Ba2CaWO6 (010) (space group No. 12) (8.8 Å film) was studied in r2SCAN, where its surface energy per unit area equals 1.13 J/m2.

YNiZnSi2 (100) (space group No. 119) (5.9 Å film) was studied in MACE-MPA-0 (machine-learned potential), where its surface energy per unit area equals 1.46 J/m2.